Calculated properties

- wz-AlN:Ca,Ta with 25% Ca and 12.5% Ta as percentages of all cation sites, σ = 0, single SQS configuration, Al30Ca12Ta6N48: PBEsol (remark: the same calculation in r2SCAN+rVV10 missed its lab check) optical permittivity perpendicular to c 5.58, optical permittivity along c 5.82
- wurtzite-type GaN, (0001) film, +3% epitaxial strain: r2SCAN+rVV10 (remark: this method missed its lab check) optical permittivity perpendicular to c 5.68, optical permittivity along c 5.61
- wz-GaN:Ca,Ge with 25% Ca and 25% Ge as percentages of all cation sites, σ = 0, single SQS configuration, Ga24Ca12Ge12N48: r2SCAN+rVV10 (remark: this method missed its lab check) optical permittivity perpendicular to c 5.69, optical permittivity along c 5.75
- lanthanum-doped wurtzite Al0.67Sc0.33N (16.7% of cation sites), (0001) film, +2% epitaxial strain, one Al24Sc16La8N48 SQS supercell: r2SCAN+rVV10 (remark: this method missed its lab check) optical permittivity perpendicular to c 5.84, optical permittivity along c 5.99
- boron-doped wurtzite AlN (25% of cation sites), σ = 0, single SQS configuration, Al36B12N48: PBEsol (remark: the same calculation in r2SCAN+rVV10 missed its lab check) optical permittivity perpendicular to c 4.74, optical permittivity along c 4.98
- wz-AlN:Zn,Zr with 12.5% Zn and 12.5% Zr as percentages of all cation sites, σ = 0, single SQS configuration, Al36Zn6Zr6N48: r2SCAN+rVV10 (remark: this method missed its lab check) optical permittivity perpendicular to c 4.96, optical permittivity along c 5.21
- wurtzite Zn0.67Mg0.33O with 4.17% of the anions replaced by S, σ = 0, single SQS configuration, Zn32Mg16O46S2: PBEsol (remark: the same calculation in r2SCAN+rVV10 missed its lab check) optical permittivity perpendicular to c 4.21, optical permittivity along c 4.31
- wz-GaN:Ca,Sn with 16.7% Ca and 16.7% Sn as percentages of all cation sites, σ = 0, single SQS configuration, Ga32Ca8Sn8N48: r2SCAN+rVV10 (remark: this method missed its lab check) optical permittivity perpendicular to c 6.04, optical permittivity along c 6.19